Computed values

DFT (PBE) gives CrWB2 [#38] a volume of 9.5 A^3/atom.
PET-OMAD-S (machine-learned potential) gives V2WNb2C5 [R-3m] (+1% biaxial strain in the (0001) plane) a volume of 10.1 A^3/atom.
DFT (r2SCAN) predicts that Ru5Pt3 [#187] (+1% isotropic strain within the (0001) plane) has a volume of 14.4 A^3/atom.
PET-OMat-S (machine-learned potential) gives VNbAs2Cl2 [#10] (+1% isotropic strain within the (010) plane) a volume of 21.4 A^3/atom.
DFT (PBE) gives AlB5N6 [#157] a volume of 6.6 A^3/atom.
r2SCAN+rVV10 gives Hg2ZnS2Se [#156] a volume of 24.4 A^3/atom.
DFT (PBEsol) predicts that Co3ISn2N [R3m] has a volume of 15.5 A^3/atom.
EAM (force field) predicts that CoNiCu2 [#99] (-1.2% isotropic strain within the (001) plane) has a volume of 11.3 A^3/atom.